{"compound": "CaCu2P", "space_group": "I-4m2", "method": "HSE06", "DOS within ~0.2 eV of E_F [states/eV per atom]": 0.446, "average Fermi velocity [10⁵ m/s]": 4.417}
{"compound": "SrRhGe3", "space_group": "I4mm", "system": "at 10 GPa", "method": "vdW-DF2", "DOS within ~0.2 eV of E_F [states/eV per atom]": 0.367}
{"compound": "TiZr3N", "space_group": "Pm-3m, No. 221", "method": "HSE06", "DOS within ~0.2 eV of E_F [states/eV per atom]": 0.776, "Hill shear modulus [GPa]": 88.68, "polycrystalline Young's modulus (Hill) [GPa]": 222.0, "C11 [GPa]": 252.2, "C12 [GPa]": 97.59, "C44 [GPa]": 97.19}
{"compound": "ordered Si2.5Ge1.5C", "space_group": "R3m, No. 160", "system": "under 8 GPa", "method": "HSE06", "DOS within ~0.2 eV of E_F [states/eV per atom]": 0.107}
{"compound": "Ir5Pt", "space_group": "Cmmm", "system": "+1% biaxial strain in the (001) plane", "method": "r2SCAN", "DOS within ~0.2 eV of E_F [states/eV per atom]": 0.979, "strain energy per atom [meV per atom]": 5.326, "mean in-plane stress σ_∥ (positive = tensile) [GPa]": 5.794}
{"compound": "TaHf2C3", "space_group": "I4/mmm, No. 139", "method": "PBEsol", "DOS within ~0.2 eV of E_F [states/eV per atom]": 0.217, "Hill shear modulus [GPa]": 218.0, "polycrystalline Young's modulus (Hill) [GPa]": 519.3, "C11 [GPa]": 555.7, "C12 [GPa]": 170.8, "C13 [GPa]": 108.5}
{"compound": "LaTa2Ir2", "space_group": "I4/mmm", "method": "WC", "DOS within ~0.2 eV of E_F [states/eV per atom]": 0.646}
{"compound": "ScCuSe2", "space_group": "P4/mmm, No. 123", "method": "HISS", "DOS within ~0.2 eV of E_F [states/eV per atom]": 0.200, "average Fermi velocity [10⁵ m/s]": 4.860}
{"compound": "Si2CGe", "space_group": "P3m1, No. 156", "system": "+0.8% equibiaxial strain in (0001)", "method": "LDA", "DOS within ~0.2 eV of E_F [states/eV per atom]": 0.216, "average Fermi velocity [10⁵ m/s]": 5.168, "strain energy per atom [meV per atom]": 1.061, "mean in-plane stress σ_∥ (positive = tensile) [GPa]": 1.774}
{"compound": "VCaSb2", "space_group": "R3m, No. 160", "method": "LAK", "DOS within ~0.2 eV of E_F [states/eV per atom]": 0.657, "average Fermi velocity [10⁵ m/s]": 3.475, "spin polarization around the Fermi energy [%]": 42.83, "largest single-site spin moment (m_max) [μB]": 2.109}
{"compound": "ZnTi2Zr3", "space_group": "P4/mmm, No. 123", "method": "LDA", "DOS within ~0.2 eV of E_F [states/eV per atom]": 1.183}
{"compound": "ordered ZrSSe0.5Te0.5", "space_group": "P3m1, No. 156", "system": "+1.5% biaxial strain parallel to (0001), zero out-of-plane strain", "method": "r2SCAN+D3(BJ)", "DOS within ~0.2 eV of E_F [states/eV per atom]": 0.221, "strain energy per atom [meV per atom]": 4.226, "mean in-plane stress σ_∥ (positive = tensile) [GPa]": 1.874}